Crystal, Symmetry, System, Functional, Remark, Result
(110)-oriented cubic Fr2Se surface, Fm-3m, thickness t = 14.9 Å, GAM, -, electron affinity 2.21 eV
BaCdOS, -, "film with its surfaces parallel to the (11-20) planes, ca. 8 Å thick, in the ordered crystal's own setting", DFT (PBEsol), -, electron affinity 2.52 eV
trigonal HfZrVS6, P312, "2D sheet, 1-layer", r2SCAN+D3(BJ), -, cleavage energy 0.35 J/m²
Mg2ZnNiF8, P-1, -, DFT (LDA), -, largest spin moment on one atom 1.636 μB
(11-20)-oriented hexagonal Nb4AgSnC2 surface, P-6m2, thickness t = 4.8 Å, HISS, -, work function 3.98 eV
triclinic ordered In0.25Al0.5Ga0.25P0.5Sb0.5, P1, -, DFT (r2SCAN), -, mean distance from Al to its 4 nearest neighbours 2.525 Å
SrAg2Te2, P-3m1, "(11-20) surface, 13.9 Å film", HISS, -, computed smallest direct gap 2.224 eV
Y4SiGeS2, I-4m2, "(100) surface, 14.1 Å film", SG4, -, density of states within about 0.2 eV of the Fermi level 0.225 states/eV per atom
hexagonal LaHCl2, P6_3/mmc, -, MVS, -, computed widest gap near the Fermi level 4.820 eV; computed gap between filled and empty levels 4.820 eV
rhombohedral HfSHBr, R3m, -, MACE-MPA-0+D3(BJ) (machine-learned potential), -, lowest optical phonon at the zone centre (negative if imaginary) 128.2 cm⁻¹
Pd3Cu7, C2/m, -, DFT (r2SCAN), -, density of states within about 0.2 eV of the Fermi level 0.298 states/eV per atom
TiVO4, C2/m, "(001) surface, 6.2 Å film", DFT (r2SCAN), -, electron affinity 5.77 eV
PdCu8, -, "film with its surfaces parallel to the (100) planes, ~12 Å thick ({110} of the parent cubic lattice), outermost Cu replaced by Au", MS-PBEl, -, work function 4.89 eV
rhombohedral RaGa2Br6, R3, "2D sheet, 2-layer", rev-vdW-DF2, doubtful, ionization potential 6.86 eV
HfNbIn, I4mm, "neutral Hf-on-In antisite, 27-atom cell", hybrid DFT (HSE06), -, density of states within about 0.4 eV of the Fermi level 0.631 states/eV per atom
AuAg5Zn6, Cmmm, "(010) surface, 13.1 Å film", PET-OMat-S (machine-learned potential), -, surface energy 0.71 J/m²
Y5Ir2, -, "film with its surfaces parallel to the (001) planes, ≈7 Å thick, Ir → Co substitution at the outermost Ir sites", hybrid DFT (HSE06), -, density of states within about 0.2 eV of the Fermi level 0.764 states/eV per atom
tetragonal MgRh2Pt, P4/mmm, "Pb atom occupying a Mg lattice site, 1-in-8 replacement", hybrid DFT (HSE06), -, density of states within about 0.4 eV of the Fermi level 0.504 states/eV per atom
triclinic Ti2Sn3SSe9, P1, "P atom occupying a Se lattice site (site 6 of 9), 1-in-18 replacement", rVV10, -, substitution energy 1.39 eV
YRhAu2, P4/mmm, "neutral B interstitial, 32-atom cell", DFT (r2SCAN), doubtful, density of states within about 0.4 eV of the Fermi level 0.332 states/eV per atom
tetragonal ordered Cd0.25Hg0.25Zn0.5S, I-4, -, Stillinger-Weber (force field), -, volume 22.3 Å³ per atom
Ca2LaAgF8, I4/mmm, "Y substituting for Ca, 1 in 4", DFT (PBEsol), doubtful, net spin moment of the cell 0.333 μB; largest spin moment on one atom 0.034 μB
triclinic La3Pt3Ge, P-1, "neutral missing La atom (15-fold site), 28-atom supercell", DFT (r2SCAN), -, mean outward shift of the defect site's first shell of neighbours -0.053 Å; largest shift of a host atom 0.408 Å
monoclinic YScO4, Cm, "Ti atom occupying an Y lattice site, Ti doping level: 12.5%", HISS, -, computed gap between filled and empty levels 4.103 eV; net spin moment of the cell 1 μB; largest spin moment on one atom 0.796 μB
Fe3C-type Pt3Si, -, "As atom occupying a Si lattice site, 1-in-8 replacement", DFT (PBEsol), -, density of states within about 0.4 eV of the Fermi level 0.315 states/eV per atom
orthorhombic GdRu2B2, Fddd, -, PBEsol+U+SOC, -, net magnetic moment 1.40 μB per atom
hexagonal HfTiSi, P-62m, -, PET-OMat-S (machine-learned potential), -, elastic constant C44 96.87 GPa; Poisson's ratio (Hill average) 0.272; longitudinal speed of sound in a polycrystal 5.387 km/s; transverse speed of sound in a polycrystal 3.017 km/s; elastic Debye temperature 386.7 K
monoclinic Mg3Zn4Cd2Se9, Cm, -, DFT (r2SCAN), -, mean distance from Cd to its 4 nearest neighbours 2.653 Å; mean distance from Zn to its 4 nearest neighbours 2.470 Å
tetragonal Ti4CoZn3, P4/mmm, -, hybrid DFT (HSE06), doubtful: it includes the strain energy of another functional's geometry, formation energy -0.11 eV per atom
monoclinic Mg2Cd5S5Se2, Cm, "neutral missing Mg atom (next to 3 S and 1 Se), 28-atom supercell", DFT (PBEsol), doubtful: it relaxed to a cell whose proportions differ from the given one's by over 8%, net spin moment of the cell 0.661 μB; largest spin moment on one atom 0.154 μB
Mn2FeGaC, P4/mmm, "neutral Fe vacancy, 30-atom cell", r2SCAN+rVV10, -, density of states within about 0.4 eV of the Fermi level 0.454 states/eV per atom; spin polarisation near the Fermi level -25.83 %; net spin moment of the cell 48.3 μB; largest spin moment on one atom 3.192 μB
EuRu2P2, I4/mmm, -, DFT (r2SCAN), doubtful: it relaxed to a cell whose proportions differ from the given one's by over 8%, density of states within about 0.4 eV of the Fermi level 0.947 states/eV per atom; spin polarisation near the Fermi level 67.50 %; largest spin moment on one atom 6.845 μB